[r²SCAN+U] NiCoO3 [R3]: magnetic moment per atom = 0.20 μB per atom
[r²SCAN+rVV10] SbC2N2F5 [Cmcm]: shear modulus μ = 7 GPa, Young's modulus of elasticity = 18 GPa
[r²SCAN+rVV10] ScZrF7 [Cmcm], (130) surface plane: surface energy σ = 0.45 J m-2
[DFT (r2SCAN)] Ra2Ba3AuSb3 [P63/mcm]: magnetic moment per atom = 0.00 μB per atom